{"compound": "Bi4O7", "space_group": "P-1", "method": "r2SCAN+rVV10", "density [g/cm³]": 9.32, "energy above the convex hull of competing phases [meV per atom]": -9, "cohesive energy [eV/atom]": 4.00}
{"compound": "zinc-blende ZnSe", "experiment": "hole mass = 0.6 m_e (zincblende, 300 K), electron mass = 0.141 m_e (cyclotron mass at 117 meV photon energy, cyclotron resonance)", "method": "a calculation of effective masses (r2SCAN on HSE06's structure, without spin-orbit coupling)", "averaged hole mass from the r2SCAN meta-GGA [m_e]": 0.67, "m*_DOS,e [m_e]": 0.13, "effective electron mass mn* in the direction of lowest mass [m_e]": 0.13, "electron effective mass in the heaviest direction [m_e]": 0.13, "energy separation to the next conduction band at the CBM [eV]": 4.54, "valence-band DOS effective mass [m_e]": 2.01}